Q: What does HISS give for the V_PH complex close to the Al2O3/InP(001) (In-terminated) interface (2.0 Å deep in InP, from interface 1 at its cation-terminated top (001) face bordering Al2O3) (remark: one site in one model; a metastable level in HSE06; the passivant doesn't stay bonded at the defect; includes a wider rearrangement of the stack; its depth differs with its charge; the same calculation in HSE06 missed its lab check)?
A: The defect transition level (+2/+1) above EV of InP is 1.55 eV.